cubic CdF2 by DFT (LDA) → a-axis length 5.291 Å, mass density 6.746 g/cm³, average nearest-neighbor distance 2.291 Å, shortest interatomic distance 2.291 Å [lab value: a = 5.41 Å (CaF2 type), density 6.33 g/cm³ (298 K)]
antiperovskite Li3OCl by DFT (r2SCAN) → a-axis length 3.839 Å [lab value: a = 3.91 Å (antiperovskite)]
HfTaB2 (space group P4/mmm, tetragonal), B-site Cl (next to 4 Hf and 2 Ta), 1/16 substitution by DFT (r2SCAN) → a-axis length 3.333 Å, cell parameter along the c axis 4.724 Å, average distance from the dopant site to its 6 nearest neighbors 2.476 Å, atomic volume change ΔΩ/Ω_0 1.674 %
TiTaC2 (space group R-3m, rhombohedral) by DFT-PBEsol → a-axis length 3.095 Å, cell parameter along the c axis 15.10 Å
HfSi5N8 (space group Pm, monoclinic), Si-site Ga (site 5 of 5), 1/15 substitution by DFT-PBE → a-axis length 7.929 Å, cell parameter along the b axis 3.019 Å, cell parameter along the c axis 7.890 Å, average distance from the dopant site to its 4 nearest neighbors 1.899 Å, atomic volume change ΔΩ/Ω_0 1.702 %
ScInSi2O7 (space group C2) by DFT-PBE → a-axis length 6.646 Å, cell parameter along the b axis 8.661 Å, cell parameter along the c axis 4.749 Å, mass density 4.089 g/cm³, average nearest-neighbor distance 1.728 Å, ∠(a, c) of the conventional cell 103.0 °
ordered AlAs0.5Sb0.5 (space group P3m1, trigonal) by DFT-PBEsol → a-axis length 4.176 Å, cell parameter along the c axis 6.890 Å
ordered Hf0.2Zr0.8N (space group I4/m, tetragonal) by DFT-PBEsol → a-axis length 7.183 Å, cell parameter along the c axis 4.536 Å, mass density 8.703 g/cm³, average nearest-neighbor distance 2.253 Å, shortest interatomic distance 2.238 Å